Simulation summary

Formula & Space group & Case & Method & Remark & Result & observed \\
\hline
BeZn4S3Se2 & R3m & - & PBEsol & - & bulk modulus 75 GPa & - \\
CdPbSe2 & R-3m, #166 & - & r2SCAN & - & volume 26.1 Å³ per atom & - \\
NbCs3SeTe3 & R3m, #160 & - & r2SCAN+D3(BJ) & - & mean electronic relative permittivity 4.147; long-wavelength refractive index (mean over directions) 2.037 & - \\
Hg4ZnSe4Te & I-4m2, #119 & - & MACE-MPA-0 (machine-learned potential) & - & energy of formation -0.29 eV per atom & - \\
CuAu-ordered AlGaAs2 & - & - & PBEsol & without LO-TO splitting & top optical phonon 367 cm⁻¹ & - \\
LiTiPdIn & F-43m & - & LDA & - & hole mass (harmonic mean over directions) 1.043 m_e & - \\
MgPtO3 & Cmcm & - & LDA & - & volume 9.8 Å³ per atom & - \\
NbLuS4 & I4_1/a, #88 & - & r2SCAN & doubtful: two programs disagree under PBEsol & hole mass (harmonic mean over directions) 0.968 m_e & - \\
ZnNiAs & P4/nmm, #129 & - & PBEsol & - & volume 14.1 Å³ per atom & - \\
Mg2Zn3O5 & R3m & - & LDA & - & hole mass (harmonic mean over directions) 0.766 m_e & - \\
Rh2Nb & Cmmm, #65 & - & r2SCAN & - & volume 14.9 Å³ per atom & - \\
BeKSb & P-6m2, #187 & - & HSE06 & - & bulk modulus 33 GPa & - \\
MoW2Ta3 & P3m1, #156 & - & r2SCAN & - & volume 16.8 Å³ per atom & - \\
MgLiCuSnS4 & I-4 & - & LDA+U & doubtful: it includes the strain energy of another functional's geometry & energy of mixing from MgCu2SnS4 and MgLi2SnS4 in the I-42m structure 1.626 meV/atom & - \\
InSbGeTe4 & R3m, #160 & - & HSE06 & - & calculated band gap 0.45 eV & - \\
SnC3Si6 & Cm, #8 & - & LAK & doubtful: it includes the strain energy of another functional's geometry & energy of mixing from Sn2Si3 and C2Si3 in the Cm structure -160.2 meV/atom & - \\
Ga5P4As & I-4m2, #119 & - & r2SCAN & - & volume 20.7 Å³ per atom & - \\
SnRuCo2 & Fm-3m, #225 & - & r2SCAN+SOC & - & density of states within about 0.2 eV of the Fermi level 0.595 states/eV per atom; largest spin moment on one atom 1.730 μB; largest orbital moment on one atom, in size 0.081 μB & - \\
chalcopyrite GaCuSe2 & I-42d, #122 & - & r2SCAN+D3(BJ) & doubtful: it includes the strain energy of another functional's geometry & energy of formation -0.56 eV per atom & formation enthalpy = -316.6 kJ/mol \\
Pt5MgP & P4/mmm, #123 & - & optB88-vdW & - & energy of formation -0.58 eV per atom & - \\
Zn4BeSe3Te2 & Imm2, #44 & uniaxially strained by -1.5% along [010], zero transverse strain & PET-OMat-S (machine-learned potential) & - & energy relative to the unstrained cell 1.694 meV/atom; uniaxial stress, positive in tension -1.494 GPa & - \\
In2Ba2O5 & P4/mmm, #123 & - & PBEsol & doubtful: the gap is so narrow that the bands may be inverted & hole mass (harmonic mean over directions) 0.748 m_e & - \\
W5Ti3 & Im-3m, #229 & - & r2SCAN+SOC & - & calculated band gap 0.00 eV & - \\
HfSr2S4 & Pbam, #55 & uniaxial strain ∥ [010]: +1% & PET-OMAD-S (machine-learned potential) & - & volume 24.2 Å³ per atom & - \\